First-principles data

1. triclinic Al3GaP4S12Se4 (space group P1, #1): r2SCAN hole conductivity effective mass (directional harmonic mean) 0.951 m0, 50th-percentile optical transition energy 6.356 eV
2. C6FI2N3O6 (space group C2), at 2 GPa: r²SCAN+D4 hole conductivity effective mass (directional harmonic mean) 4.106 m0
3. rhombohedral CCuPS (space group R3m, #160): PBEsol hole conductivity effective mass (directional harmonic mean) 0.486 m0
4. orthorhombic cesium lead triiodide (CsPbI3) (space group Cmcm, #63): AM05 (remark: doubtful) hole conductivity effective mass (directional harmonic mean) 0.538 m0
5. monoclinic C6H5NO3 (space group P21/m, #11): LDA hole conductivity effective mass (directional harmonic mean) 3.051 m0
6. orthorhombic Hg4PbSeTe4 (space group Imm2, #44): r²SCAN-L hole conductivity effective mass (directional harmonic mean) 2.617 m0
7. tetragonal Ca2CsKSb2 (space group P4mm, #99): r2SCAN (remark: doubtful) hole conductivity effective mass (directional harmonic mean) 1.116 m0
8. orthorhombic Pb3STe2 (space group Immm, #71), ε_biax = -1.5% in the (010) plane: r2SCAN (remark: doubtful) hole conductivity effective mass (directional harmonic mean) 0.128 m0
9. Zn2Hf2GeO8 (space group C2/m): PBEsol (remark: doubtful) hole conductivity effective mass (directional harmonic mean) 1.952 m0
10. monoclinic AlHgInS2Te2 (space group C2, #5): PBEsol hole conductivity effective mass (directional harmonic mean) 0.233 m0
11. tetragonal MoO5Sr2 (space group I4mm, #107), in the Ba2MoO5 lattice: r2SCAN (remark: doubtful) hole conductivity effective mass (directional harmonic mean) 3.759 m0
12. triclinic CdMg2O4Zn (space group P1, #1), P1-type ordering: vdW-DF2 (remark: doubtful) hole conductivity effective mass (directional harmonic mean) 1.433 m0
13. trigonal Cs3Na3Sb2 (space group P3m1, #156): SG4 (remark: doubtful: the gap is so narrow that the bands may be inverted) hole conductivity effective mass (directional harmonic mean) 2.465 m0
14. defect chalcopyrite HgIn2Te4 (space group I-4, #82): r2SCAN hole conductivity effective mass (directional harmonic mean) 0.206 m0
15. monoclinic C16H6S6 (space group C2/c, #15), under an applied pressure of 3 GPa: rVV10 hole conductivity effective mass (directional harmonic mean) 0.971 m0
16. trigonal HfSe10Sn2Zr2 (space group P3m1, #156): rev-vdW-DF2 (remark: doubtful: the gap is so narrow that the bands may be inverted) hole conductivity effective mass (directional harmonic mean) 0.530 m0
17. tetragonal F6K2LaNa (space group I4/m, #87), ε_biax = -1.5% in the (001) plane: r2SCAN (remark: doubtful) hole conductivity effective mass (directional harmonic mean) 3.417 m0
18. α-silver gallium oxide (space group R-3m, #166), uniaxial strain ε = -0.8% along [0001]: HSE06 (remark: doubtful) hole conductivity effective mass (directional harmonic mean) 0.690 m0
19. triclinic C9H11ClN2O (space group P-1, #2), under an applied pressure of 1.5 GPa: r²SCAN+D4 (remark: doubtful) hole conductivity effective mass (directional harmonic mean) 1.700 m0
20. rhombohedral F6InTl (space group R-3, #148), in the TlGaF6 lattice: WC (remark: doubtful) hole conductivity effective mass (directional harmonic mean) 1.881 m0
21. triclinic As2F12Zn (space group P-1, #2), under an applied pressure of 4.5 GPa: rev-vdW-DF2 (remark: doubtful) hole conductivity effective mass (directional harmonic mean) 3.756 m0
22. tetragonal CaMgRb2Sb2 (space group P-4m2, #115): LDA (VWN) (remark: doubtful) hole conductivity effective mass (directional harmonic mean) 0.831 m0
23. C12H12N2Te2 (space group P-1), +1.2% uniaxial strain along [001]: HSE06+D3(BJ) (remark: doubtful) hole conductivity effective mass (directional harmonic mean) 1.351 m0
24. triclinic C10H12N2O4 (space group P-1, #2): r²SCAN+D3(BJ) hole conductivity effective mass (directional harmonic mean) 1.889 m0
25. orthorhombic AlB3NP3 (space group Amm2, #38): r2SCAN hole conductivity effective mass (directional harmonic mean) 0.314 m0, G_VRH 136.9 GPa, Hill-averaged Young's modulus 321.7 GPa, Poisson's ratio νH in the Hill approximation 0.175, estimated Vickers hardness (empirical correlation) 20.66 GPa
26. monoclinic C6H6S6 (space group P21/c, #14), under an applied pressure of 1.5 GPa: HISS (remark: doubtful) hole conductivity effective mass (directional harmonic mean) 4.396 m0
27. XeF2 (space group I4/mmm), -1.5% uniaxial strain along [001]: r²SCAN+D3(BJ) hole conductivity effective mass (directional harmonic mean) 1.496 m0
28. GeSe2 (space group I-42d), at 2 GPa: LDA (remark: doubtful: it relaxed to a cell whose proportions differ from the given one's by over 8%) hole conductivity effective mass (directional harmonic mean) 0.278 m0
29. C30H18 (space group C2/c), at 6 GPa: r²SCAN+D3(BJ) hole conductivity effective mass (directional harmonic mean) 0.958 m0
30. BaBiCuTe2Se (space group Cmc21): PBEsol hole conductivity effective mass (directional harmonic mean) 0.545 m0
31. monoclinic BaCa4Se2Te3 (space group Cm, #8), +2.4% equibiaxial strain in (010), other strain components zero: r2SCAN hole conductivity effective mass (directional harmonic mean) 0.428 m0, total energy per atom referenced to zero strain 10.52 meV per atom, average in-plane normal stress (+ tensile, − compressive) 2.075 GPa
32. triclinic C2H6N10S2 (space group P-1, #2): PBEsol+D3 hole conductivity effective mass (directional harmonic mean) 1.272 m0